DFT results

Compound & Symmetry & System & Functional & Energy of substitution [eV] \\
\hline
RhSrPF & P4/nmm & substitutional Sb impurity at the P site, sublattice concentration 1/8 & r²SCAN & 0.92 \\